| Crystal | Symmetry | Case | Functional | Enthalpy relative to the P-6m2 phase [meV/atom] |
|---|---|---|---|---|
| lithium indium oxide | P-6m2, No. 187 | 4 GPa, relaxed from P3m1 | MACE-MPA-0 (machine-learned potential) | 0.000 |